Crystal & System & Functional & q$_{Bader}$(O) for one atom 2.9 Å from the defect center [e] & q$_{Bader}$(O) for one atom 3.2 Å from the defect center [e] & Mean QTAIM charge q(O) of 2 atoms 3.3 Å from the centre of the defect [e] & q$_{Bader}$(O) for one atom 3.4 Å from the defect center [e] & q$_{Bader}$(O) for one atom 3.5 Å from the defect center [e] & q$_{Bader}$(O) for one atom 5.5 Å from the defect center [e] \\
\hline
zircon-type HfSiO$_{4}$ & N-N pair ($\mathrm{N_{O}}$–$\mathrm{N_{O}}$), charge state 0 & r2SCAN & -1.48 & -1.48 & -1.48 & -1.50 & -1.48 & -1.47 \\